Simulation summary

Formula & Theory & Remark & E$_{a}$ from the adsorbed reactant [eV] \\
\hline
loss of one H atom from adsorbed C$_{2}$H$_{5}$ to the Ru(10-15) surface, leaving CH$_{3}$CH* and H* & rev-vdW-DF2 & this method missed its lab check & 0.44 \\
loss of one H atom from adsorbed CH$_{4}$ to the Mo(321) surface, leaving CH$_{3}$* and H* & RPBE//rev-vdW-DF2 & the reactant is unbound in this method, so this means little & 0.67 \\